Computed values

| crystal | space group | case | functional | remark | result |
|---|---|---|---|---|---|
| Ga₂PtLi | Fm3̄m, cubic | - | r2SCAN + Boltzmann transport with electron-phonon scattering | this method missed its lab check on Hall coefficients for a constant mean free path | ordinary low-field Hall coefficient RH at 295 K (negative for electrons) 1.22 ×10⁻¹⁰ m³/C; lattice-scattering-limited Hall mobility at 295 K 11 cm²/Vs |
| HgCa₂ | Pnma, orthorhombic | r2SCAN-optimized geometry with lattice parameters b < a < c | r2SCAN + spin-orbit coupling + Boltzmann transport with a constant relaxation time | the same calculation in r2SCAN missed its lab check on Hall coefficients for a constant mean free path; so anisotropic that a polycrystal's value can lie far from the mean | ordinary low-field Hall coefficient RH for B ∥ a at 295 K (negative for electrons) -6.69 ×10⁻¹⁰ m³/C; weak-field ordinary Hall coefficient at 295 K with the magnetic field along the b axis -26.5 ×10⁻¹⁰ m³/C; weak-field ordinary Hall constant at 295 K for a c-axis field (positive if hole-like) -6.40 ×10⁻¹⁰ m³/C; direction-averaged initial slope dρ_H/dB of the ordinary Hall resistivity at 295 K (negative if electron-like) -13.2 ×10⁻¹⁰ m³/C |
| TaIrTe₄ (tantalum iridium telluride) | Pmn2₁, orthorhombic | r2SCAN-relaxed structure, a < b < c | PBEsol + Boltzmann transport with a constant relaxation time | the same calculation in r2SCAN missed its lab check on Hall coefficients for a constant mean free path; without dispersion, so weakly bound layers or chains may lie too far apart; its Fermi surface is small, so slight doping could change this greatly; a component's sign depends on the scattering that is assumed; so anisotropic that a polycrystal's value can lie far from the mean | ordinary low-field Hall coefficient RH for B ∥ a at 295 K (negative for electrons) 182 ×10⁻¹⁰ m³/C; weak-field ordinary Hall coefficient at 295 K with the magnetic field along the b axis 117 ×10⁻¹⁰ m³/C; weak-field ordinary Hall constant at 295 K for a c-axis field (positive if hole-like) -146 ×10⁻¹⁰ m³/C; direction-averaged initial slope dρ_H/dB of the ordinary Hall resistivity at 295 K (negative if electron-like) 51.1 ×10⁻¹⁰ m³/C |
| PdY | Cmcm, orthorhombic | geometry optimized at the r²SCAN level, axis convention a < c < b | LAK + Boltzmann transport with a constant relaxation time | the same calculation in r2SCAN missed its lab check on Hall coefficients for a constant mean free path; the mean Hall coefficient's sign depends on the scattering that is assumed; so anisotropic that a polycrystal's value can lie far from the mean | ordinary low-field Hall coefficient RH for B ∥ a at 295 K (negative for electrons) -0.641 ×10⁻¹⁰ m³/C; weak-field ordinary Hall coefficient at 295 K with the magnetic field along the b axis 0.159 ×10⁻¹⁰ m³/C; weak-field ordinary Hall constant at 295 K for a c-axis field (positive if hole-like) -0.504 ×10⁻¹⁰ m³/C; direction-averaged initial slope dρ_H/dB of the ordinary Hall resistivity at 295 K (negative if electron-like) -0.329 ×10⁻¹⁰ m³/C |
| Mg2Ir5AlB2 | P4/mbm | r2SCAN structure | PBEsol + Boltzmann transport with a constant mean free path | the same calculation in r2SCAN missed its lab check; a component's sign depends on the scattering that is assumed; so anisotropic that a polycrystal's value can lie far from the mean | ordinary low-field Hall coefficient RH for B ∥ a at 295 K (negative for electrons) 2.85 ×10⁻¹⁰ m³/C; weak-field ordinary Hall constant at 295 K for a c-axis field (positive if hole-like) -0.854 ×10⁻¹⁰ m³/C; direction-averaged initial slope dρ_H/dB of the ordinary Hall resistivity at 295 K (negative if electron-like) 1.61 ×10⁻¹⁰ m³/C |
| Zn₂Sc | P6₃/mmc, hexagonal | cell and coordinates from the r²SCAN meta-GGA | HSE06 + Boltzmann transport with a constant relaxation time | the same calculation in r2SCAN missed its lab check on Hall coefficients for a constant mean free path | ordinary low-field Hall coefficient RH for B ∥ a at 295 K (negative for electrons) -0.444 ×10⁻¹⁰ m³/C; weak-field ordinary Hall constant at 295 K for a c-axis field (positive if hole-like) -1.91 ×10⁻¹⁰ m³/C; direction-averaged initial slope dρ_H/dB of the ordinary Hall resistivity at 295 K (negative if electron-like) -0.932 ×10⁻¹⁰ m³/C |
| NiZr₂P₂ | P6₃/mmc, hexagonal | cell and coordinates from the r²SCAN meta-GGA | HSE06 + Boltzmann transport with a constant mean free path | the same calculation in r2SCAN missed its lab check | ordinary low-field Hall coefficient RH for B ∥ a at 295 K (negative for electrons) -12.5 ×10⁻¹⁰ m³/C; weak-field ordinary Hall constant at 295 K for a c-axis field (positive if hole-like) -23.6 ×10⁻¹⁰ m³/C; direction-averaged initial slope dρ_H/dB of the ordinary Hall resistivity at 295 K (negative if electron-like) -16.2 ×10⁻¹⁰ m³/C |
| Sc3PbB | Pm-3m | r2SCAN structure | HSE06 + Boltzmann transport with a constant mean free path | the same calculation in r2SCAN missed its lab check; the mean Hall coefficient's sign depends on the scattering that is assumed | ordinary low-field Hall coefficient RH at 295 K (negative for electrons) -1.74 ×10⁻¹⁰ m³/C |
| Nb₂CAs MAX phase | - | cell and coordinates from the r²SCAN meta-GGA | LAK + Boltzmann transport with a constant relaxation time | the same calculation in r2SCAN missed its lab check on Hall coefficients for a constant mean free path | ordinary low-field Hall coefficient RH for B ∥ a at 295 K (negative for electrons) -1.44 ×10⁻¹⁰ m³/C; weak-field ordinary Hall constant at 295 K for a c-axis field (positive if hole-like) -1.51 ×10⁻¹⁰ m³/C; direction-averaged initial slope dρ_H/dB of the ordinary Hall resistivity at 295 K (negative if electron-like) -1.46 ×10⁻¹⁰ m³/C |
| PtBaSi₃ | I4mm, tetragonal | cell and coordinates from the r²SCAN meta-GGA | HSE06 + Boltzmann transport with a constant mean free path | the same calculation in r2SCAN missed its lab check | ordinary low-field Hall coefficient RH for B ∥ a at 295 K (negative for electrons) 0.914 ×10⁻¹⁰ m³/C; weak-field ordinary Hall constant at 295 K for a c-axis field (positive if hole-like) 3.25 ×10⁻¹⁰ m³/C; direction-averaged initial slope dρ_H/dB of the ordinary Hall resistivity at 295 K (negative if electron-like) 1.69 ×10⁻¹⁰ m³/C |
| Rh₃La₇ | P6₃mc, hexagonal | cell and coordinates from the r²SCAN meta-GGA | r2SCAN + Boltzmann transport with a constant mean free path | this method missed its lab check; the bands' parts of the mean Hall coefficient nearly cancel, so unequal scattering could change even its sign | ordinary low-field Hall coefficient RH for B ∥ a at 295 K (negative for electrons) 2.46 ×10⁻¹⁰ m³/C; weak-field ordinary Hall constant at 295 K for a c-axis field (positive if hole-like) 0.412 ×10⁻¹⁰ m³/C; direction-averaged initial slope dρ_H/dB of the ordinary Hall resistivity at 295 K (negative if electron-like) 1.78 ×10⁻¹⁰ m³/C |
| Cu₃P (copper(I) phosphide) | P3̄m1, trigonal | cell and coordinates from the r²SCAN meta-GGA | HSE06 + Boltzmann transport with a constant mean free path | the same calculation in r2SCAN missed its lab check; the lattice has imaginary phonons at 295 K in one or more functionals; a component's sign depends on the scattering that is assumed | ordinary low-field Hall coefficient RH for B ∥ a at 295 K (negative for electrons) -0.059 ×10⁻¹⁰ m³/C; weak-field ordinary Hall constant at 295 K for a c-axis field (positive if hole-like) 4.66 ×10⁻¹⁰ m³/C; direction-averaged initial slope dρ_H/dB of the ordinary Hall resistivity at 295 K (negative if electron-like) 1.51 ×10⁻¹⁰ m³/C |
| D019 Ni₃Zr | - | cell and coordinates from the r²SCAN meta-GGA | r2SCAN + Boltzmann transport with a constant relaxation time | this method missed its lab check on Hall coefficients for a constant mean free path; a component's sign depends on the scattering that is assumed; so anisotropic that a polycrystal's value can lie far from the mean | ordinary low-field Hall coefficient RH for B ∥ a at 295 K (negative for electrons) 17.8 ×10⁻¹⁰ m³/C; weak-field ordinary Hall constant at 295 K for a c-axis field (positive if hole-like) 49.9 ×10⁻¹⁰ m³/C; direction-averaged initial slope dρ_H/dB of the ordinary Hall resistivity at 295 K (negative if electron-like) 28.5 ×10⁻¹⁰ m³/C |
| NiZrSi | Pnma, orthorhombic | r2SCAN-optimized geometry with lattice parameters b < a < c | r2SCAN + spin-orbit coupling + Boltzmann transport with a constant relaxation time | the same calculation in r2SCAN missed its lab check on Hall coefficients for a constant mean free path | ordinary low-field Hall coefficient RH for B ∥ a at 295 K (negative for electrons) -97.7 ×10⁻¹⁰ m³/C; weak-field ordinary Hall coefficient at 295 K with the magnetic field along the b axis 22.9 ×10⁻¹⁰ m³/C; weak-field ordinary Hall constant at 295 K for a c-axis field (positive if hole-like) 70.5 ×10⁻¹⁰ m³/C; direction-averaged initial slope dρ_H/dB of the ordinary Hall resistivity at 295 K (negative if electron-like) -1.46 ×10⁻¹⁰ m³/C |
| CuZrSiP | P4/nmm, tetragonal | cell and coordinates from the r²SCAN meta-GGA | HSE06 + Boltzmann transport with a constant mean free path | the same calculation in r2SCAN missed its lab check; a component's sign depends on the scattering that is assumed; so anisotropic that a polycrystal's value can lie far from the mean | ordinary low-field Hall coefficient RH for B ∥ a at 295 K (negative for electrons) -13.6 ×10⁻¹⁰ m³/C; weak-field ordinary Hall constant at 295 K for a c-axis field (positive if hole-like) -0.687 ×10⁻¹⁰ m³/C; direction-averaged initial slope dρ_H/dB of the ordinary Hall resistivity at 295 K (negative if electron-like) -9.27 ×10⁻¹⁰ m³/C |
| Zn₃Lu | Pnma, orthorhombic | r2SCAN-optimized geometry with lattice parameters b < a < c | r2SCAN + Boltzmann transport with a constant mean free path | this method missed its lab check; a component's sign depends on the scattering that is assumed | ordinary low-field Hall coefficient RH for B ∥ a at 295 K (negative for electrons) 2.69 ×10⁻¹⁰ m³/C; weak-field ordinary Hall coefficient at 295 K with the magnetic field along the b axis -0.072 ×10⁻¹⁰ m³/C; weak-field ordinary Hall constant at 295 K for a c-axis field (positive if hole-like) 6.15 ×10⁻¹⁰ m³/C; direction-averaged initial slope dρ_H/dB of the ordinary Hall resistivity at 295 K (negative if electron-like) 2.92 ×10⁻¹⁰ m³/C |
| CsTe₂O₆ | Fd3̄m, cubic | cell and coordinates from the r²SCAN meta-GGA | HSE06 + Boltzmann transport with a constant relaxation time | the same calculation in r2SCAN missed its lab check on Hall coefficients for a constant mean free path; its Fermi surface is small, so slight doping could change this greatly; the mean Hall coefficient's sign depends on the scattering that is assumed | ordinary low-field Hall coefficient RH at 295 K (negative for electrons) -10.8 ×10⁻¹⁰ m³/C |
| Pt₃LiB | P6̄2m, hexagonal | cell and coordinates from the r²SCAN meta-GGA | r2SCAN + Boltzmann transport with a constant mean free path | this method missed its lab check; the bands' parts of the mean Hall coefficient nearly cancel, so unequal scattering could change even its sign; so anisotropic that a polycrystal's value can lie far from the mean | ordinary low-field Hall coefficient RH for B ∥ a at 295 K (negative for electrons) 0.784 ×10⁻¹⁰ m³/C; weak-field ordinary Hall constant at 295 K for a c-axis field (positive if hole-like) -2.55 ×10⁻¹⁰ m³/C; direction-averaged initial slope dρ_H/dB of the ordinary Hall resistivity at 295 K (negative if electron-like) -0.328 ×10⁻¹⁰ m³/C |
| Ir₂Lu₃Ge₃ | Cmcm, orthorhombic | r2SCAN-relaxed structure, a < b < c | r2SCAN + spin-orbit coupling + Boltzmann transport with a constant relaxation time | the same calculation in r2SCAN missed its lab check on Hall coefficients for a constant mean free path; the mean Hall coefficient's sign depends on the scattering that is assumed; so anisotropic that a polycrystal's value can lie far from the mean | ordinary low-field Hall coefficient RH for B ∥ a at 295 K (negative for electrons) -4.38 ×10⁻¹⁰ m³/C; weak-field ordinary Hall coefficient at 295 K with the magnetic field along the b axis 4.22 ×10⁻¹⁰ m³/C; weak-field ordinary Hall constant at 295 K for a c-axis field (positive if hole-like) 7.17 ×10⁻¹⁰ m³/C; direction-averaged initial slope dρ_H/dB of the ordinary Hall resistivity at 295 K (negative if electron-like) 2.34 ×10⁻¹⁰ m³/C |
| NaZnSb (sodium zinc antimonide) | P4/nmm, tetragonal | cell and coordinates from the r²SCAN meta-GGA | r2SCAN + Boltzmann transport with a constant mean free path | this method missed its lab check; it has a gap, or nearly one, in some functional, so may be no metal; so anisotropic that a polycrystal's value can lie far from the mean | ordinary low-field Hall coefficient RH for B ∥ a at 295 K (negative for electrons) 319 ×10⁻¹⁰ m³/C; weak-field ordinary Hall constant at 295 K for a c-axis field (positive if hole-like) -47.7 ×10⁻¹⁰ m³/C; direction-averaged initial slope dρ_H/dB of the ordinary Hall resistivity at 295 K (negative if electron-like) 197 ×10⁻¹⁰ m³/C |
| SnPdLu | P6̄2m, hexagonal | cell and coordinates from the r²SCAN meta-GGA | LAK + Boltzmann transport with a constant mean free path | the same calculation in r2SCAN missed its lab check; so anisotropic that a polycrystal's value can lie far from the mean | ordinary low-field Hall coefficient RH for B ∥ a at 295 K (negative for electrons) 1.33 ×10⁻¹⁰ m³/C; weak-field ordinary Hall constant at 295 K for a c-axis field (positive if hole-like) 25.0 ×10⁻¹⁰ m³/C; direction-averaged initial slope dρ_H/dB of the ordinary Hall resistivity at 295 K (negative if electron-like) 9.21 ×10⁻¹⁰ m³/C |
| SnCuMg | F4̄3m, cubic | cell and coordinates from the r²SCAN meta-GGA | r2SCAN + spin-orbit coupling + Boltzmann transport with a constant mean free path | the same calculation in r2SCAN missed its lab check | ordinary low-field Hall coefficient RH at 295 K (negative for electrons) 2.01 ×10⁻¹⁰ m³/C |
| fluorite-type Ga₂Pt | Fm3̄m, cubic | cell and coordinates from the r²SCAN meta-GGA | r2SCAN + Boltzmann transport with a constant relaxation time | this method missed its lab check on Hall coefficients for a constant mean free path | ordinary low-field Hall coefficient RH at 295 K (negative for electrons) 1.22 ×10⁻¹⁰ m³/C |
| A15 PtNb₃ | - | cell and coordinates from the r²SCAN meta-GGA | PBEsol + Boltzmann transport with a constant relaxation time | the same calculation in r2SCAN missed its lab check on Hall coefficients for a constant mean free path; the lattice has imaginary phonons at 295 K in one or more functionals; the mean Hall coefficient's sign depends on the scattering that is assumed | ordinary low-field Hall coefficient RH at 295 K (negative for electrons) 2.71 ×10⁻¹⁰ m³/C |
| Hf3Te2 | I4/mmm | r2SCAN structure | LAK + Boltzmann transport with a constant mean free path | the same calculation in r2SCAN missed its lab check; without dispersion, so weakly bound layers or chains may lie too far apart; so anisotropic that a polycrystal's value can lie far from the mean | ordinary low-field Hall coefficient RH for B ∥ a at 295 K (negative for electrons) 6.81 ×10⁻¹⁰ m³/C; weak-field ordinary Hall constant at 295 K for a c-axis field (positive if hole-like) -3.82 ×10⁻¹⁰ m³/C; direction-averaged initial slope dρ_H/dB of the ordinary Hall resistivity at 295 K (negative if electron-like) 3.27 ×10⁻¹⁰ m³/C |
| L12 NbZn3 | Pm-3m | r2SCAN structure | PBEsol + Boltzmann transport with a constant mean free path | the same calculation in r2SCAN missed its lab check; the mean Hall coefficient's sign depends on the scattering that is assumed | ordinary low-field Hall coefficient RH at 295 K (negative for electrons) 0.524 ×10⁻¹⁰ m³/C |
| Ag₂SrGe₂ | I4/mmm, tetragonal | cell and coordinates from the r²SCAN meta-GGA | HSE06 + Boltzmann transport with a constant mean free path | the same calculation in r2SCAN missed its lab check; a component's sign depends on the scattering that is assumed | ordinary low-field Hall coefficient RH for B ∥ a at 295 K (negative for electrons) -0.133 ×10⁻¹⁰ m³/C; weak-field ordinary Hall constant at 295 K for a c-axis field (positive if hole-like) -0.589 ×10⁻¹⁰ m³/C; direction-averaged initial slope dρ_H/dB of the ordinary Hall resistivity at 295 K (negative if electron-like) -0.285 ×10⁻¹⁰ m³/C |
| Cu3Au-type InPt₃ | - | cell and coordinates from the r²SCAN meta-GGA | PBEsol + Boltzmann transport with a constant relaxation time | the same calculation in r2SCAN missed its lab check on Hall coefficients for a constant mean free path | ordinary low-field Hall coefficient RH at 295 K (negative for electrons) 2.56 ×10⁻¹⁰ m³/C |
| ZrOs2 | P63/mmc | r2SCAN structure | r2SCAN + spin-orbit coupling + Boltzmann transport with a constant mean free path | the same calculation in r2SCAN missed its lab check | ordinary low-field Hall coefficient RH for B ∥ a at 295 K (negative for electrons) -2.14 ×10⁻¹⁰ m³/C; weak-field ordinary Hall constant at 295 K for a c-axis field (positive if hole-like) -2.32 ×10⁻¹⁰ m³/C; direction-averaged initial slope dρ_H/dB of the ordinary Hall resistivity at 295 K (negative if electron-like) -2.20 ×10⁻¹⁰ m³/C |
| SnNiLu | Pnma, orthorhombic | r2SCAN-optimized geometry with lattice parameters b < a < c | LAK + Boltzmann transport with a constant mean free path | the same calculation in r2SCAN missed its lab check | ordinary low-field Hall coefficient RH for B ∥ a at 295 K (negative for electrons) 4.85 ×10⁻¹⁰ m³/C; weak-field ordinary Hall coefficient at 295 K with the magnetic field along the b axis 0.092 ×10⁻¹⁰ m³/C; weak-field ordinary Hall constant at 295 K for a c-axis field (positive if hole-like) 2.13 ×10⁻¹⁰ m³/C; direction-averaged initial slope dρ_H/dB of the ordinary Hall resistivity at 295 K (negative if electron-like) 2.36 ×10⁻¹⁰ m³/C |
| RuSc₂Si₂ | C2/m, monoclinic | crystal structure from r²SCAN, cell edges b, c, a in order of increasing length | r2SCAN + spin-orbit coupling + Boltzmann transport with a constant relaxation time | the same calculation in r2SCAN missed its lab check on Hall coefficients for a constant mean free path; a component's sign depends on the scattering that is assumed; so anisotropic that a polycrystal's value can lie far from the mean | direction-averaged initial slope dρ_H/dB of the ordinary Hall resistivity at 295 K (negative if electron-like) 6.93 ×10⁻¹⁰ m³/C |
| CaCu2Ge2 | I4/mmm | r2SCAN structure | PBEsol + Boltzmann transport with a constant mean free path | the same calculation in r2SCAN missed its lab check | ordinary low-field Hall coefficient RH for B ∥ a at 295 K (negative for electrons) 1.49 ×10⁻¹⁰ m³/C; weak-field ordinary Hall constant at 295 K for a c-axis field (positive if hole-like) 0.175 ×10⁻¹⁰ m³/C; direction-averaged initial slope dρ_H/dB of the ordinary Hall resistivity at 295 K (negative if electron-like) 1.05 ×10⁻¹⁰ m³/C |